compound	case	method	remark	BE(Al 2p3/2) relative to E_vac of the surface prior to adsorption (single-line experimental calibration) [eV]
bare α-Al2O3 (0001) substrate	surface Al atom (bonded to 3 O, and to N of the adsorbate; 0.5 Å above the adsorbate-free surface's top heavy atom) beside the adsorbed product of the step Hf(NEtMe)4 → Hf(NEtMe)3* + NEtMe*, θ = 0.73 nm⁻²	PBEsol ΔSCF on r2SCAN+rVV10 geometries	its lab check passed, but had no case like this; its calibration, in a metal, may not carry over; the product may have lower forms	77.02